First-principles data

Calculations on the band of the bend of OH bonded to Si (mixed with the Si-O stretch of OH bonded to Si; one mode per cell) at the reacting site after the step O-HfCl3* + H2S → O-HfCl2(SH)* + HCl (earlier: HfCl4 binds at O-H and loses Cl as HCl) on α-cristobalite SiO2(101) with a single-silanol density of 4.9 nm⁻² (computational cell 1.6 nm² in area) with PBEsol (remark: such values missed their lab check in r2SCAN+rVV10; the product may have lower forms) yield a harmonic wavenumber of 1016 cm-1.